Simulation summary

At the optB88-vdW//rev-vdW-DF2 level, the reaction HCHO* → CH2* + O* on Ir(111) precovered with 1.9 (Cp) per nm² (1.61 nm² cell) (remark: the same calculation in rev-vdW-DF2 missed its lab check on clean surfaces' barriers; the layer has a lower arrangement that the search missed; any barrier to entering the layer is left out) shows an apparent activation barrier, referenced to the gas-phase reactant of -0.02 eV.